Within ωB97M-V/SMD//B3LYP-D4, the aqueous cleavage of the Sn-O bond of Sn(OH)3-OGa(OH)2(H2O) (a cluster model of an oxide of In, Ga, Zn or Sn, such as IGZO or ITO) by H3PO4 (3 further explicit waters, etchant at 1 mol/L, a path on which the metal first binds the new group) (remark: this method missed its lab check; includes the metal's uptake of water; the metal may hold too few waters; forms with a further bridge, which can be much lower, were left out) is found to have a ΔEel(separated reactants → reactant complex) of -170.1 kJ mol⁻¹, a reaction intermediate electronic energy (bond not yet cleaved, incoming non-water group coordinated to the metal, zero at infinitely separated reactants) of -197.7 kJ mol⁻¹, a TS2 electronic energy referenced to the free reactants (Sn-O bond-breaking step involving 2 H transfers) of -135.3 kJ mol⁻¹ and an electronic energy of the product complex relative to the isolated reactants of -165.5 kJ mol⁻¹.
Within r²SCAN, Co (P63/mmc, No. 194) (in tension along [2-1-13], other stresses relaxed) (remark: past the first instability in PBEsol) is found to have a true stress σ at a tensile strain of 8.1% of 10.4 GPa, a true stress σ at a tensile strain of 8.8% of 9.84 GPa and a true stress σ at a tensile strain of 10% of 9.07 GPa.
Within r2SCAN+rVV10, the reaction Ta-O + CH3OH → Ta-OCH3 + H-O of one molecule with one Ta-O bond in Ta2O5 glass (at one 2.11 Å bond picked as typical, with the attacked Ta bonded to 6 O, and the leaving O to 3 Ta at angles of 104° and 127° to the bond) (remark: a learned potential made the glass; other bonds change too; includes a lasting rearrangement of the glass) is found to have a zero-point contribution to the precursor-state energy (referenced to the gas-phase molecule and pristine glass) of 0.16 eV.
Y on a lattice site (YC) in cubic diamond (C) (charge 0, spin 1/2, about Cs symmetry, nucleus: C with 4 C at 1.51 to 1.54 Å, 3.6 Å from the atom with the most spin, mean of 2 alike) was studied in DD-PBE0 on HSE06 geometries, where its ¹³C isotropic hyperfine parameter a_iso equals 7.67 MHz, its ¹³C anisotropic hyperfine parameter b (A∥ = a + 2b) equals 1.19 MHz and its ∫(ρ↑ − ρ↓) dV over the atom's Voronoi cell equals 0.009 electrons.